DFT results

Calculations on a neutral In-on-Ga antisite defect (site 6 of 6) in Al1 Ga6 In1 Sb8 (P1, no. 1) (32-atom supercell, referenced to the pure elements) with DFT-PBEsol yield an E<sub>form</sub> of 0.13 eV.